First-principles data

* HfO2(-111) (monoclinic, fluorinated, 18.3 F/nm²), one impact of a neutral 15 eV Ar atom, incident along the normal, aimed at a point 0.1 Å from the middle of the widest gap between the top atoms, on a line that passes 1.73 Å from F 1.0 Å above the top and 1.85 Å from F 0.3 Å above the top, slab at 0 K: r2SCAN+rVV10 on r2SCAN geometries (remark: not checked against measurements; one trajectory, not a mean; too near zero to tell its sign) post-impact energy of the relaxed slab and all species leaving it, kinetic energy excluded, with respect to the original slab and the isolated projectile 0.02 eV
* p(2×1)-O/Mo(110) (0.5 ML, threefold hollow), surface Mo atom (bonded to O and 10 Mo, and to N of the adsorbate; 0.9 Å below the adsorbate-free surface's top heavy atom; one of 2 alike) beside reacted Hf(NMe2)4 (split into C6H18HfN3 (on Mo and O) and C2H6N (on Mo)), adsorption density 0.89 nm⁻²: PBEsol ΔSCF on r2SCAN+rVV10 geometries (remark: its lab check passed, but had no case like this; other products may be lower) Mo 3d5/2 XPS peak position on a Fermi-referenced binding-energy scale calibrated with one measured line 227.99 eV, XPS chemical shift of Mo 3d5/2 from the substrate component 0.09 eV
* TaN (P-6m2), free-standing 0.72 nm thick (0001) film, 5 atomic layers, both faces Ta-terminated, 300 K, current along [11-20]: DFT (r2SCAN) (remark: not checked against measurements; magnetic here, unlike the bulk, perhaps spuriously; functionals differ widely on its moments; another spin state competes) ballistic electrical conductance per unit width with a rigid -0.2 eV shift of the Fermi level 9.10 G₀/nm, ballistic electrical conductance per unit width with a rigid -0.1 eV shift of the Fermi level 7.33 G₀/nm, ballistic electrical conductance per unit width with a rigid +0.1 eV shift of the Fermi level 5.44 G₀/nm, ballistic electrical conductance per unit width with a rigid +0.2 eV shift of the Fermi level 4.86 G₀/nm
* clean Cu(111) surface, reaction RuO4 → RuO4* (between the inhibitors) at a full inhibitor layer of benzenethiol (bound by PhSH → C6H5S* + ½ H2; 5.4 per nm²), less one molecule per cell,, surface cell area 1.48 nm², p = 10 Pa: transition-state theory on r2SCAN+rVV10 (remark: not checked against measurements; from a constrained structure, not a true saddle; the adsorbed precursor is ionized, so this holds only at about one per cell; the inhibitors move aside, over an unknown barrier; the top may be a constrained point on the way into the layer; with estimated vibrations) log10 of the net rate per site in s⁻¹ at 150 °C, for this reaction in the absence of competing ones 2.2, log10 of the net rate per site in s⁻¹ at 250 °C, for this reaction in the absence of competing ones 1.9, log10 of the net rate per site in s⁻¹ at 350 °C, for this reaction in the absence of competing ones 1.8
* reaction Al(Me-amd)(C2H5)2* → Al(Me-amd)(C2H5)* + C2H5* on Al-terminated θ-CuAl2(001), Me-amd: N,N'-dimethylacetamidinate: optB88-vdW//rev-vdW-DF2 (remark: this method puts whole depositions too far uphill) surface reaction energy ΔE, each adsorbate in its own cell -0.23 eV
* bare W(110), reaction [C5H7O2]* + HfCpCl3 → Cl* + [C5H7O2]Hf(C5H5)Cl2* (HfCpCl3 = trichloro(cyclopentadienyl)hafnium) at a full inhibitor layer of acetylacetone (enol) (bound by Hacac → C5H7O2* + ½ H2; 2.7 per nm²), 1.48 nm² cell, gas at 10 Pa: transition-state theory on rev-vdW-DF2//r2SCAN+rVV10 (remark: not checked against measurements; from a constrained structure, not a true saddle; the product can fall back, so it assumes a further step that takes 1 s; with estimated vibrations) log10 of the net rate per site in s⁻¹ at 150 °C, for this reaction in the absence of competing ones -20.2, log10 of the net rate per site in s⁻¹ at 250 °C, for this reaction in the absence of competing ones -17.3, log10 of the net rate per site in s⁻¹ at 350 °C, for this reaction in the absence of competing ones -16.8
* the aqueous cleavage of the Si-O bond of Si(OSiH3)3-OH (a cluster model of SiO2) by two HF, 3 further explicit waters, etchant at 1 mol/L, its parts already together, associative path: ωB97M-V/C-PCM//B3LYP-D4 (remark: this method missed its lab check) ΔG(separated reactants → product complex) at 25 °C 16.0 kJ/mol
* amorphous phase of In-Ga-Zn-O with 2:2:1 cation stoichiometry, Ga atom (bonded to 4 O at 1.81 to 1.95 Å), pristine, quenched model 6: HSE06 on r2SCAN geometries (remark: such values missed their lab check; a learned potential made the glass) NQCC C_Q for Ga-71 -21.6 MHz
* c-BN, substitutional fluorine on the nitrogen site, q = +1, 1 unpaired spin: r2SCAN + T-matrix (remark: not checked against measurements; the defect's scattering is probably a little low; a weak resonance can come from the cell's size; leaves out scattering by the defect's spin or reorientation; rough, as an atom is too loosely held to be harmonic) resonance frequency for phonon scattering 2.4 THz
* product complex of the gas-phase protolysis CoCp(CO)2 + CH3OH → Co(CH3O)(CO)2 + CpH, multiplicity: singlet: ωB97X-D3(BJ) hydrogen–carbon distance for the bond that the reaction forms 1.10 Å, hydrogen-carbon bond order from Mayer analysis for the bond that the reaction forms 0.95
* reaction Pt(CH3)2(cod)* + H* → Pt(CH3)(cod)* + CH4* on Si-terminated PtSi(011) (axes b < a < c), cod: 1,5-cyclooctadiene: rev-vdW-DF2 breaking Pt-C bond distance at the TS 2.24 Å, transition-state C–H distance for the bond being formed 1.78 Å, magnitude of the TS imaginary frequency with the slab atoms held fixed 785 cm^-1, net charge on the adsorbate at the saddle point (Bader partitioning) -0.92 e, ΔZPE‡ (forward) 0.00 eV
* amorphous TiN with one titanium atom removed, mean across local environments, one per site: PBEsol on r2SCAN geometries (remark: not checked against measurements; a learned potential made the glass; sites were chosen for an easy hop of the host's atom) Em (adjacent Ti atom into the vacancy) 1.39 eV
* a-Si3N4 with 4.3 NH2/nm² and 4.3 NH/nm², reaction Ru(chd)(CO)3 → RuC9H8O3(NH2)* (in which the surface's Si-N bond parts, with what it took from the surface in brackets; Ru(chd)(CO)3 = tricarbonyl(1,3-cyclohexadiene)ruthenium) at a full inhibitor layer of acetic acid (bound by AcOH + NH2* → C2H3O2* + NH3; 4.3 per nm²), less one molecule per cell,, 1.16 nm² periodic slab model: r2SCAN+rVV10 (remark: one patch of a glass that a learned potential made; the slab has a lower form) d(O–Si) of the reacting pair at the TS 2.22 Å, d(C–N) of the reacting pair at the TS 1.49 Å, d(Si–N) of the reacting pair at the TS 1.92 Å
* the fourth transition state in the aqueous cleavage of the Si-N bond of Si(NH2)3-N(SiH3)2 (a cluster model of silicon nitride) by H2SO4, 3 further explicit waters, etchant at 1 mol/L, its parts already together, associative path; at this point: Si-O forms: B3LYP-D4/C-PCM length of the Si–N bond to the leaving group 1.745 Å, imaginary frequency magnitude 44 cm^-1, length of the forming Si–O bond 2.840 Å, forming bond–leaving group bond angle 74 °
* gas-phase dissociation ZrF4(CO)⁺ (in loosely held pieces) → ZrF3(CO) + F⁺: ωB97M-V//ωB97X-D3(BJ) (remark: not checked against measurements; DFT may falsely share the charge between the ion's pieces) ΔE_diss(0 K) 11.69 eV
* Ce-alloyed polar Pca2₁ Hf0.5Zr0.5O2 with Ce on 6.25% of cation sites, Hf15Zr15Ce2O64 SQS (one configuration), (001) film strained biaxially by -3%, collective polarization reversal, o-t-o path: r2SCAN+rVV10 transition-state cell volume normalized per cation site 32.61 Å³, computed band gap Eg (at the transition state) 2.70 eV
* P21/c ZrO2 with 3.12% of the cations replaced by Mg, charge-balanced by O vacancies at 1.56% site concentration, on a (111) polar-phase template at +1% epitaxial strain, in its own energetically favored orientation, one Zr31MgO63 quasirandom configuration: r2SCAN+rVV10 (remark: the monoclinic phase is strongly distorted) mean qB(Mg) 1.76 e, mean qB(Zr) 2.67 e, mean qB(O) -1.34 e
* wurtzite Al0.67Sc0.33N with Ga on 8.33% of the cation sites, (0001) film at -3% biaxial strain, one quasi-random Al28Sc16Ga4N48 cell, single domain: r2SCAN+rVV10 frozen-ion piezoelectric constant e33 -0.76 C m⁻², internal-strain part of the piezoelectric stress constant e33 2.18 C m⁻², clamped-ion elastic stiffness C33 410 GPa
* gas-phase reaction GaMe2(OPh) → GaMe2 + OPh: PBE0-D3(BJ) (remark: not checked against measurements) bond dissociation enthalpy at 298 K 327.6 kJ/mol, molar reaction entropy Δ_rS_m at 298 K and 1 bar 172 J/(mol K)
* polar Pca2₁ Hf0.5Zr0.5O2 containing In on 12.5% of cation sites together with compensating O-site vacancies on 3.12% of O sites, no applied stress, one quasirandom Hf14Zr14In4O62 supercell, single-domain homogeneous reversal by way of the T phase (P4_2/nmc): r2SCAN+rVV10 (remark: this method missed its lab check; the tetragonal structure is distorted; real films switch at far lower fields) forward-switching intrinsic Ec, from the steepest gradient of the energy–polarization path 7.1 MV/cm, intrinsic switching field from the maximum slope of the energy path, backward 6.1 MV/cm
* B20 PdGa, structure optimized with r2SCAN: r2SCAN + Boltzmann transport with a constant mean free path (remark: this method missed its lab check) apparent carrier concentration from the magnitude of the mean Hall coefficient at 295 K 1.04 ×10²² cm⁻³, Hall-effect mobility at 295 K per nm of carrier mean free path 3.74 cm2/V·s
* polar Pca2₁ HfO2 containing Ca on 6.25% of cation sites together with compensating O-site vacancies on 3.12% of O sites, biaxially strained (+2%) (111) film, one Hf30Ca2O62 special quasi-random supercell, monodomain state, direction 1 the long axis and direction 3 the polar axis, with P measured from fluorite: DFT (LDA) (remark: not checked against measurements) second-order elastic constant C44 72 GPa, second-order elastic constant C55 62 GPa, second-order elastic constant C66 92 GPa
* the gas-phase reaction Cu(acac) + H2O → Cu(OH) + Hacac, acac: acetylacetonato: ωB97M(2)//PBE0-D3(BJ) (remark: not checked against measurements) ΔH_rxn at 298 K 122.2 kJ/mol
* CH3C(CH2)CH3_ads → CH3C(CH2)CH2_ads + H_ads step on the Ru/Si-terminated surface of CsCl-type RuSi(110): harmonic transition-state theory on optB88-vdW//rev-vdW-DF2 (remark: the same calculation in rev-vdW-DF2 missed its lab check on barriers) lg(k_fwd/s⁻¹) at 200 °C 3.5, lg(k_fwd/s⁻¹) at 300 °C 5.1, lg(k_fwd/s⁻¹) at 400 °C 6.1, log10 of the reverse rate constant in s⁻¹ at 300 °C, per site at unit coverages 5.7, log10 of the probability of reaction per surface impingement from the gas at 300 °C -5.4
* bare Ru(0001), AlCl3 adsorbed on a full inhibitor layer of butanethiol (bound by BuSH → C4H9S* + ½ H2; 5.7 per nm²), 1.57 nm² cell, gas at 10 Pa: transition-state theory on optB88-vdW//r2SCAN+rVV10 (remark: not checked against measurements; with estimated vibrations) log10 θ_mol,eq (fractional, non-reactive) at 250 °C -8.2
* PtSbSe (P213), structure optimized with r2SCAN: DFT (r2SCAN) ρ₀λ product (constant mean free path approximation) 21.5 ×10⁻¹⁶ Ω m²
* amorphous In-Ga-Zn oxide (In:Ga:Zn = 1:1:2): DFT (r2SCAN) (remark: a learned potential made the glass) share of linked metal-oxygen polyhedra that share a corner 83 %, share of linked metal-oxygen polyhedra that share an edge 17 %, share of linked metal-oxygen polyhedra that share a face 0 %
* F⁻-induced Ge–O bond scission in the GeO2 model cluster GeCl2(OH)-OGeH3 in water, microsolvated by 3 extra waters, 1 mol/L etchant, associative route: r2SCAN-D4/SMD//B3LYP-D4 (remark: this method missed its lab check) relative Gibbs energy of the pre-reactive complex (25 °C, separated reactants as zero) 11.8 kJ/mol, G_rel of the 1st TS (forming Ge–F bond, 25 °C, zero at separated reactants) 23.4 kJ/mol, relative Gibbs energy of intermediate 1 (adduct, 25 °C, separated reactants = 0) -12.3 kJ/mol, Gibbs energy at 25 °C of the second transition state, where the germanium–oxygen bond forms, referenced to infinitely separated reactants 5.0 kJ/mol, ΔG of the second intermediate vs. separated reactants (adduct, 25 °C) -4.7 kJ/mol, Gibbs energy ΔG of transition state 3 (involving 3 hydrogen transfers) at 25 °C referenced to the reactants at infinite separation 11.5 kJ/mol
* Ir(111)-supported Ru4 cluster, unreacted on the surface: DFT (PBEsol) (remark: the same calculation in r2SCAN+rVV10 missed its lab check) energy of the heaped or upright form less the flat-lying form 1.15 eV
* the reaction AlH(CH3)2* → AlH(CH3)* + CH3* on Al-terminated Al3Ta(110): harmonic transition-state theory on r2SCAN+rVV10//rev-vdW-DF2 (remark: the same calculation in rev-vdW-DF2 missed its lab check on barriers) lg(k_fwd/s⁻¹) at 200 °C 7.7, lg(k_fwd/s⁻¹) at 300 °C 8.7, lg(k_fwd/s⁻¹) at 400 °C 9.4, log10 of the reverse rate constant in s⁻¹ at 300 °C, per site at unit coverages 10.7, log10 of the probability of reaction per surface impingement from the gas at 300 °C 0.0
* wurtzite GaN with B on 8.33% of the cation sites, (0001) film at +2% biaxial strain, one quasi-random Ga44B4N48 cell, lowest unconstrained path found for polarization reversal in 48 formula units: r2SCAN+rVV10 (remark: not checked against measurements) polarization switching barrier 106.3 meV per formula unit
* polar orthorhombic (Pca21) ZrO2 with Gd on 6.25% of the cation sites and Ta on 6.25% of the cation sites, stress-free, one quasi-random Zr28Gd2Ta2O64 cell: r2SCAN+rVV10 volume per cation 34.13 Å³, ⟨δ_polar⟩ of the anions from fluorite sites 0.286 Å